Simulation summary

Task: estimate the PBEsol (partly with r2SCAN force constants) + T-matrix and Boltzmann transport result for the C(Zr) defect in monoclinic zirconium dioxide (neutral, C relaxed off the site, like an interstitial beside a vacancy, 1e20 defects/cm³, axes a < b < c) (remark: the same calculation in r2SCAN missed its lab check; the host's anharmonic force constants fit less well than usual).
Answer: lattice thermal conductivity κ_lat in the [100] direction at 300 K 7.94 W/m-K, lattice thermal conductivity along the b axis at 300 K 9.20 W/m-K and κ_lat normal to the ab plane at 300 K 7.16 W/m-K

Task: estimate the HSE06 (partly with r2SCAN force constants) + T-matrix and Boltzmann transport result for the Gd(Al) defect in 2H-aluminum nitride (isotropic average, with 1e20 neutral defects per cm³) (remark: the same calculation in r2SCAN missed its lab check).
Answer: lattice thermal conductivity (T = 300 K, boundary mean free path Λ_b = 20 nm) 28.7 W/m-K, lattice thermal conductivity (T = 300 K, boundary mean free path Λ_b = 100 nm) 57.6 W/m-K and lattice thermal conductivity (T = 300 K, boundary mean free path Λ_b = 1000 nm) 82.6 W/m-K

Q: What does HSE06 (partly with r2SCAN force constants) + T-matrix and Boltzmann transport give for the P(C) defect in 3C-silicon carbide (defects of charge +1 at 1 × 10²⁰ cm⁻³, no scattering by free electrons or holes) (remark: the same calculation in r2SCAN missed its lab check on dopants that give free carriers; may not be converged in the phonon mesh)?
A: The κ_lat at 300 K with the defects modeled as pure mass disorder is 423 W/m-K.

Task: estimate the r2SCAN + T-matrix and Boltzmann transport result for the C(O) defect in m-hafnia (threefold-coordinated O site, charge state +4, C relaxed off-site into an interstitial–vacancy-like configuration, free-carrier scattering neglected, defect concentration 1×10²⁰ cm⁻³, directionally averaged) (remark: this method missed its lab check on dopants that give free carriers; the host's anharmonic force constants fit less well than usual).
Answer: κ_lat at 300 K with the defects modeled as pure mass disorder 13.0 W/m-K

Task: estimate the PBEsol (partly with r2SCAN force constants) + T-matrix and Boltzmann transport result for the Zn(Ga) defect in zinc-blende gallium antimonide (defects of charge -1 at 1 × 10²⁰ cm⁻³, no scattering by free electrons or holes) (remark: the same calculation in r2SCAN missed its lab check on dopants that give free carriers; the host's gap nearly or wholly closes in this functional).
Answer: κ_lat at 300 K with the defects modeled as pure mass disorder 29.9 W/m-K

Task: estimate the r2SCAN + T-matrix and Boltzmann transport result for the Sb(In) defect in ZB indium(III) phosphide (defects of charge +2 at 1 × 10²⁰ cm⁻³, no scattering by free electrons or holes) (remark: this method missed its lab check on dopants that give free carriers; the defect's scattering is probably a little low).
Answer: phonon thermal conductivity at 300 K with defect-induced force-constant changes but no mass difference 39.9 W/m-K

Task: estimate the r2SCAN + T-matrix and Boltzmann transport result for the P(As) defect in cubic boron arsenide (with 1 × 10²⁰ cm⁻³ of charge-neutral defects) (remark: this method missed its lab check).
Answer: κ_lat at 300 K with the defects modeled as pure mass disorder 267 W/m-K and phonon thermal conductivity at 300 K with defect-induced force-constant changes but no mass difference 973 W/m-K

Q: What does r2SCAN + T-matrix and Boltzmann transport give for the H(O) defect in rock-salt magnesia (q = +1, without phonon-carrier scattering) (remark: this method missed its lab check on dopants that give free carriers; the defect's scattering is probably a little low)?
A: The phonon thermal conductivity at 300 K and a defect density of 1 × 10¹⁷ cm⁻³ is 53.8 W/m-K, the κ_L at 300 K with 1 × 10¹⁸ defects/cm³ is 53.7 W/m-K, the lattice thermal conductivity κ_l (300 K, 1e19 defects/cm³) is 53.2 W/m-K, the phononic thermal conductivity at 300 K with 1 × 10²⁰ defects per cubic centimeter is 48.6 W/m-K and the lattice thermal conductivity κ_L (300 K, 1e21 defects/cm³) is 31.8 W/m-K.